{"formula": "cubic Ti(SeO₃)₂", "sg": "#205", "xc": "r2SCAN meta-GGA", "r2SCAN electronic dielectric constant": 4.21}
{"formula": "rhombohedral ordered Hf₀.₅Ti₀.₅N", "sg": "#166", "xc": "GGA-PBEsol", "total magnetic moment per atom [Bohr magnetons per atom]": 0.0}